DFT results

AlH₃Cl* + RuCl₃* → RuHCl₃* + AlH₂Cl* on RuAl(110) (Al/Ru termination) was studied in harmonic transition-state theory on r2SCAN+rVV10//rev-vdW-DF2 (remark: the same calculation in rev-vdW-DF2 missed its lab check on barriers; the path may rise further; only an estimate, as no saddle converged; the slab's lower magnetic state isn't used), where its log10 of the forward rate constant in s⁻¹ (200 °C, per site at unit coverages) equals 10.0, its log10 of the forward rate constant in s⁻¹ (300 °C, per site at unit coverages) equals 10.5, its log10 of the forward rate constant in s⁻¹ (400 °C, per site at unit coverages) equals 10.9 and its log10 of the backward rate constant in s⁻¹ (300 °C, per site at unit coverages) equals 0.2.

Within harmonic transition-state theory on optB88-vdW//rev-vdW-DF2, the reaction Ni(iPr-amd)2* → Ni(CH3CH(CH2)NC(CH3)NCH(CH3)CH3)(iPr-amd)* + H* on Al/Ni-terminated NiAl(110) precovered with 0.6 iPr-amd per nm² (1.64 nm² cell, iPr-amd: N,N'-diisopropylacetamidinate) (remark: the same calculation in rev-vdW-DF2 missed its lab check on clean surfaces' barriers; the layer rearranges into a higher form than its reference, and a lower one may exist; may be too fast, as any rise to the separated fragments isn't counted) is found to have a log10 of the forward rate constant in s⁻¹ (200 °C) of 2.8, a log10 of the forward rate constant in s⁻¹ (300 °C) of 4.7 and a log10 of the forward rate constant in s⁻¹ (400 °C) of 6.0.

*SiCl<sub>4</sub> → *SiCl<sub>3</sub> + *Cl on the Si/Ti-terminated Ti<sub>5</sub>Si<sub>3</sub>(0001) facet was studied in harmonic transition-state theory on r2SCAN+rVV10//rev-vdW-DF2 (remark: the same calculation in rev-vdW-DF2 missed its lab check on barriers; run without spin, with rev-vdW-DF2's change with spin added; the program warned about an electronic state; the barrier may be too low, as DFT didn't follow the whole path), where its log10 of the forward rate constant in s⁻¹ (200 °C) equals 12.1, its log10 of the forward rate constant in s⁻¹ (300 °C) equals 12.1, its log10 of the forward rate constant in s⁻¹ (400 °C) equals 12.1, its log10 of the backward rate constant in s⁻¹ (300 °C, per site at unit coverages) equals -10.1 and its log10 of the reaction probability per collision from the gas (300 °C) equals 0.0.

the reaction Ni(iPr-amd)* → Ni* + iPr-amd* on Ni/Si-terminated NiSi(010) (axes b < a < c) (iPr-amd: N,N'-diisopropylacetamidinate) was studied in harmonic transition-state theory on optB88-vdW//rev-vdW-DF2 (remark: the same calculation in rev-vdW-DF2 missed its lab check on barriers), where its log10 of the forward rate constant in s⁻¹ (200 °C) equals 3.7, its log10 of the forward rate constant in s⁻¹ (300 °C) equals 5.3, its log10 of the forward rate constant in s⁻¹ (400 °C) equals 6.4 and its log10 of the backward rate constant in s⁻¹ (300 °C, per site at unit coverages) equals 4.2.

the reaction C2H4* → CH2CH* + H* on Rh(100) was studied in harmonic transition-state theory on optB88-vdW//rev-vdW-DF2 (remark: the same calculation in rev-vdW-DF2 missed its lab check on barriers), where its log10 of the forward rate constant in s⁻¹ (200 °C) equals 8.5, its log10 of the forward rate constant in s⁻¹ (300 °C) equals 9.2, its log10 of the forward rate constant in s⁻¹ (400 °C) equals 9.7, its log10 of the backward rate constant in s⁻¹ (300 °C, per site at unit coverages) equals 7.6 and its log10 of the reaction probability per collision from the gas (300 °C) equals 0.0.

Within harmonic transition-state theory on RPBE//rev-vdW-DF2, the reaction CoCl2* + SiH3* → CoCl* + SiH3Cl* on Co/Si-terminated CoSi2(110) (remark: further bonds break past the saddle) is found to have a log10 of the forward rate constant in s⁻¹ (200 °C, per site at unit coverages) of 2.4, a log10 of the forward rate constant in s⁻¹ (300 °C, per site at unit coverages) of 4.3, a log10 of the forward rate constant in s⁻¹ (400 °C, per site at unit coverages) of 5.6 and a log10 of the backward rate constant in s⁻¹ (300 °C, per site at unit coverages) of 2.4.

Within harmonic transition-state theory on r2SCAN+rVV10//rev-vdW-DF2, HCOOH* dissociation into HCO* and OH* on Mo(110) with 2.7 preadsorbed CH<sub>2</sub>CHCH<sub>2</sub> per nm² (periodic surface cell of 1.12 square nanometres) (remark: the same calculation in rev-vdW-DF2 missed its lab check on clean surfaces' barriers) is found to have a log10 of the forward rate constant in s⁻¹ (200 °C) of 10.5, a log10 of the forward rate constant in s⁻¹ (300 °C) of 11.0 and a log10 of the forward rate constant in s⁻¹ (400 °C) of 11.4.

Within harmonic transition-state theory on rev-vdW-DF2, the reaction Ir(cod)(Cp)* → Ir(Cp)* + cod* on Ir(211) (cod: 1,5-cyclooctadiene) (remark: this method missed its lab check on barriers; an adsorbate's ring lies on the surface, and has nearly left its metal; the barrier may be far too high, as the path may not begin at the reactant's lowest pose; only an estimate, as no saddle converged) is found to have a log10 of the forward rate constant in s⁻¹ (200 °C) of -33.7, a log10 of the forward rate constant in s⁻¹ (300 °C) of -25.1 and a log10 of the forward rate constant in s⁻¹ (400 °C) of -19.0.

Within harmonic transition-state theory on r2SCAN+rVV10//rev-vdW-DF2, the reaction Ru(Me-amd)2(CO)2* + O* → Ru(CH3NC(CH3)NCH2)(Me-amd)(CO)2* + OH* on Ru(0001) (Me-amd: N,N'-dimethylacetamidinate) (remark: the same calculation in rev-vdW-DF2 missed its lab check on barriers; the barrier may be far too high, as the path may not begin at the reactant's lowest pose) is found to have a log10 of the forward rate constant in s⁻¹ (200 °C, per site at unit coverages) of -0.9, a log10 of the forward rate constant in s⁻¹ (300 °C, per site at unit coverages) of 1.5, a log10 of the forward rate constant in s⁻¹ (400 °C, per site at unit coverages) of 3.2 and a log10 of the backward rate constant in s⁻¹ (300 °C, per site at unit coverages) of 3.9.

Within harmonic transition-state theory on rev-vdW-DF2, MoF<sub>5</sub>* → MoF<sub>4</sub>* + F* on Mo-precovered, Si-terminated Mo<sub>3</sub>Si(110) (17.7 Mo/nm²) (periodic surface cell of 1.35 square nanometres) (remark: this method missed its lab check on clean surfaces' barriers; an adsorbed state may be short-lived; it may split as it lands; may be too fast, as any rise to the separated fragments isn't counted; further bonds break past the saddle) is found to have a log10 of the forward rate constant in s⁻¹ (200 °C) of 12.5, a log10 of the forward rate constant in s⁻¹ (300 °C) of 12.5 and a log10 of the forward rate constant in s⁻¹ (400 °C) of 12.5.

the reaction SiH3I* → SiH2I* + H* on Si-terminated HfSi(210) (axes b < c < a) was studied in harmonic transition-state theory on r2SCAN+rVV10//rev-vdW-DF2 (remark: the same calculation in rev-vdW-DF2 missed its lab check on barriers; the barrier may be far too high, as the path may not begin at the reactant's lowest pose; it probably has a faster way to split), where its log10 of the forward rate constant in s⁻¹ (200 °C) equals 7.9, its log10 of the forward rate constant in s⁻¹ (300 °C) equals 8.9, its log10 of the forward rate constant in s⁻¹ (400 °C) equals 9.6, its log10 of the backward rate constant in s⁻¹ (300 °C, per site at unit coverages) equals 9.4 and its log10 of the reaction probability per collision from the gas (300 °C) equals 0.0.

Within harmonic transition-state theory on optB88-vdW//rev-vdW-DF2, SiHCl<sub>3</sub>* → SiCl<sub>3</sub>* + H* on I-precovered, Si-terminated TaSi<sub>2</sub>(10-12) (6.5 I/nm²) (periodic surface cell of 1.53 square nanometres) (remark: the same calculation in rev-vdW-DF2 missed its lab check on clean surfaces' barriers; the surface itself rearranges; an adsorbed state may be short-lived; the barrier may be too high, as the path starts above the reactants' lowest state; the layer rearranges into a higher form than its reference, and a lower one may exist; the search may have missed a lower arrangement of the layer; may be too fast, as any rise to the separated fragments isn't counted) is found to have a log10 of the forward rate constant in s⁻¹ (200 °C) of -21.5, a log10 of the forward rate constant in s⁻¹ (300 °C) of -15.7 and a log10 of the forward rate constant in s⁻¹ (400 °C) of -11.7.

Within harmonic transition-state theory on r2SCAN+rVV10//rev-vdW-DF2, the reaction AlH(CH3)2* → AlH(CH3)* + CH3* on Al/Sc-terminated Al3Sc(111) precovered with 2.5 (MeCp) per nm² (periodic surface cell of 2.03 square nanometres) (remark: the same calculation in rev-vdW-DF2 missed its lab check on clean surfaces' barriers; the surface itself rearranges; the layer rearranges into a higher form than its reference, and a lower one may exist; may include a further rebuilding of the surface) is found to have a log10 of the forward rate constant in s⁻¹ (200 °C) of 6.6, a log10 of the forward rate constant in s⁻¹ (300 °C) of 7.6 and a log10 of the forward rate constant in s⁻¹ (400 °C) of 8.4.

Within harmonic transition-state theory on r2SCAN+rVV10//rev-vdW-DF2, the elementary reaction Si<sub>3</sub>H<sub>8</sub>* → SiH<sub>3</sub>SiH<sub>2</sub>SiH<sub>2</sub>* + H* on the Si-terminated (111) surface of C54-phase TiSi<sub>2</sub> at a preadsorbed F coverage of 15.4 nm⁻² (periodic surface cell of 1.36 square nanometres) (remark: the same calculation in rev-vdW-DF2 missed its lab check on clean surfaces' barriers; the surface itself rearranges; the layer rearranges into a lower form than its reference; an adsorbed state may be short-lived; it may split as it lands; the layer has a lower arrangement that the search missed; counts from the reactant's rearranged layer; may include a further rebuilding of the surface) is found to have a log10 of the forward rate constant in s⁻¹ (200 °C) of -3.7, a log10 of the forward rate constant in s⁻¹ (300 °C) of -1.0 and a log10 of the forward rate constant in s⁻¹ (400 °C) of 0.8.

Within harmonic transition-state theory on rev-vdW-DF2, the elementary step Al(CH<sub>3</sub>)<sub>2</sub>ClI(ads) + ZrI<sub>3</sub>(ads) → Zr(CH<sub>3</sub>)I<sub>3</sub>(ads) + Al(CH<sub>3</sub>)ClI(ads) on Al-terminated D0_23 ZrAl<sub>3</sub>(110) (remark: this method missed its lab check on barriers; the barrier may be too low, as DFT didn't follow the whole path) is found to have a log10 of the forward rate constant in s⁻¹ (200 °C, per site at unit coverages) of 2.0, a log10 of the forward rate constant in s⁻¹ (300 °C, per site at unit coverages) of 3.8, a log10 of the forward rate constant in s⁻¹ (400 °C, per site at unit coverages) of 5.0 and a log10 of the backward rate constant in s⁻¹ (300 °C, per site at unit coverages) of -1.6.

Within harmonic transition-state theory on RPBE//rev-vdW-DF2, the reaction SiH4* → SiH3* + H* on Si-terminated MnP-type RhSi(011) (axes b < a < c) precovered with 4.4 PF3 per nm² (periodic surface cell of 1.58 square nanometres) (remark: an adsorbed state may be short-lived; it may split as it lands; no saddle was found on the path; the reactant is unbound in this method, so this means little) is found to have a log10 of the forward rate constant in s⁻¹ (200 °C) of 5.9, a log10 of the forward rate constant in s⁻¹ (300 °C) of 6.9 and a log10 of the forward rate constant in s⁻¹ (400 °C) of 7.7.